[PBE0-D3(BJ) on r2SCAN+rVV10 geometries] amorphous SiOCN with 11% H (modelled as Si40O40N18C10H14), reaction Si-C + HBr → Si-Br + H-C of one molecule with one Si-C bond, at one 2.03 Å bond picked for a low transition state, with the attacked Si bonded to 1 O, 1 N and 2 C, and the leaving C to 4 Si at angles of 99°, 115° and 116° to the bond (remark: the glass is a bond-switching model): calculated gap of the cell at Γ (before the molecule comes) = 6.04 eV, calculated gap of the cell at Γ (with the molecule beside it, before it reacts) = 6.04 eV, calculated gap of the cell at Γ (in the product) = 5.46 eV